crystal & case & functional & remark & result \\
\hline
amorphous InGaZnO$_4$ generated with a cooling rate of 270 K/ps & Ga atom (bonded to 5 O; 3.21 Å from the defect) at an O vacancy holding two H (charge +2; as one H on metal and a hydroxyl; the missing O was bonded to 1 In, 1 Ga and 2 Zn; nearest metals Ga at 1.8 Å, In at 2.1 Å, Zn at 2.4 Å, Zn at 2.5 Å and In at 3.5 Å) & LAK on r2SCAN geometries & such values missed their lab check; a learned potential made the glass & quadrupole interaction constant C_Q of the ⁷¹Ga nucleus 21.7 MHz \\
amorphous Ga$_2$O$_3$ & Ga atom (bonded to 5 O; 3.99 Å from the defect) at an O vacancy (charge 0; the missing O was bonded to 4 Ga; nearest metals Ga at 1.4 Å, Ga at 2.0 Å, Ga at 2.1 Å, Ga at 2.2 Å and Ga at 3.4 Å) & LAK on r2SCAN geometries & such values missed their lab check; a learned potential made the glass & quadrupole interaction constant C_Q of the ⁷¹Ga nucleus -23.5 MHz \\
amorphous In-Ga-Zn oxide (In:Ga:Zn = 2:2:1) & Ga atom (bonded to 4 O at 1.80 to 1.86 Å) (the higher in coupling of 2 such), defect-free, quenched sample 2 & LAK on r2SCAN geometries & such values missed their lab check; a learned potential made the glass & quadrupole interaction constant C_Q of the ⁷¹Ga nucleus 19.9 MHz \\
gallium zinc oxide (amorphous, 2 Ga per 1 Zn) & Ga atom (bonded to 4 O; to 5 O without the defect; 2.23 Å from the defect) at an O vacancy (charge +2; the missing O was bonded to 3 Ga; nearest metals Ga at 2.0 Å, Ga at 2.2 Å, Ga at 2.4 Å, Zn at 3.1 Å and Ga at 3.1 Å) & HSE06 on r2SCAN geometries & such values missed their lab check; a learned potential made the glass & quadrupole interaction constant C_Q of the ⁷¹Ga nucleus -14.4 MHz \\
amorphous In-Ga-Zn oxide (In:Ga:Zn = 4:2:3) & Ga atom (bonded to 4 O; 3.76 Å from the defect) at an O vacancy holding one H (charge +1; as H on metal; the missing O was bonded to 2 In and 2 Zn; nearest metals In at 2.0 Å, Zn at 2.2 Å, In at 2.3 Å, Zn at 2.6 Å and In at 3.4 Å) & LAK on r2SCAN geometries & such values missed their lab check; a learned potential made the glass & quadrupole interaction constant C_Q of the ⁷¹Ga nucleus 17.1 MHz \\
amorphous 1:4:1 indium-gallium-zinc oxide & Ga atom (bonded to 5 O at 1.83 to 2.02 Å), no defects, quench #1 & HSE06 on r2SCAN geometries & such values missed their lab check; a learned potential made the glass & quadrupole interaction constant C_Q of the ⁷¹Ga nucleus -19.5 MHz \\
amorphous 1:3:2 indium-gallium-zinc oxide & Ga atom (bonded to 4 O; 3.38 Å from the defect) at interstitial H (charge -1; as a hydroxyl; nearest metals Ga at 2.3 Å, Zn at 2.5 Å, Ga at 2.8 Å, Zn at 2.8 Å and Ga at 2.9 Å) & LAK on r2SCAN geometries & such values missed their lab check; a learned potential made the glass; metals trap two of the electrons, and in HSE06 such forms are almost never as stable as charge +1 & quadrupole interaction constant C_Q of the ⁷¹Ga nucleus 25.2 MHz \\
amorphous Ga-Zn oxide (Ga:Zn = 1:1) & Ga atom (bonded to 4 O; 3.31 Å from the defect) at an O vacancy (charge +2; the missing O was bonded to 1 Ga and 3 Zn; nearest metals Zn at 2.0 Å, Zn at 2.3 Å, Zn at 2.5 Å, Ga at 3.2 Å and Ga at 3.2 Å) & r²SCAN & such values missed their lab check; a learned potential made the glass; includes a lasting rearrangement of the glass & quadrupole interaction constant C_Q of the ⁷¹Ga nucleus -27.9 MHz; asymmetry η$_Q$ of the quadrupole coupling tensor 0.44 \\
amorphous In-Ga-Zn oxide (In:Ga:Zn = 1:1:4) & Ga atom (bonded to 4 O at 1.82 to 1.90 Å), defect-free, quenched sample 4 & HSE06 on r2SCAN geometries & such values missed their lab check; a learned potential made the glass & quadrupole interaction constant C_Q of the ⁷¹Ga nucleus -19.5 MHz \\
indium gallium oxide (amorphous, 1 In per 1 Ga) & Ga atom (bonded to 6 O at 1.88 to 2.16 Å), no defects, quench #1 & HSE06 on r2SCAN geometries & such values missed their lab check; a learned potential made the glass & quadrupole interaction constant C_Q of the ⁷¹Ga nucleus -22.0 MHz \\
indium gallium oxide (amorphous, 1 In per 5 Ga) & Ga atom (bonded to 4 O at 1.83 to 1.88 Å) (the lower in coupling of 2 such), no defects, quench #1 & r2SCAN with semicore states & such values missed their lab check; a learned potential made the glass; the sign means little, as η is near 1 & quadrupole interaction constant C_Q of the ⁷¹Ga nucleus 7.7 MHz \\
indium gallium oxide (amorphous, 2 In per 1 Ga) & Ga atom (bonded to 4 O; 3.96 Å from the defect) at an O vacancy holding one H (charge +1; as H on metal; the missing O was bonded to 3 In and 1 Ga; nearest metals In at 2.1 Å, Ga at 2.1 Å, In at 2.4 Å, In at 2.6 Å and In at 3.3 Å) & HSE06 on r2SCAN geometries & such values missed their lab check; a learned potential made the glass; the sign means little, as η is near 1 & quadrupole interaction constant C_Q of the ⁷¹Ga nucleus -12.0 MHz \\